First-principles data

hexagonal Ca-Mg-In-Ga compound Ca₃Mg₃In₂Ga (space group P6̄2m); HSE (remark: without LO-TO splitting); maximum zone-center phonon frequency (no LO-TO splitting): 209 cm-1
rhombohedral Al5 As4 Sb1 (space group R3̄m); GGA-PBEsol; cell volume per atom: 19.1 Å³ per atom
Ti6Nb3FeRu2 (space group Cmmm), -4.5% uniaxial strain along [100]; DFT-LDA; density of states within about 0.4 eV of the Fermi energy: 0.878 states/eV per atom
cubic Sc-Ag-Sn compound ScAg₄Sn (space group F4̄3m); WC; density of states within about 0.2 eV of the Fermi energy: 0.672 states/eV per atom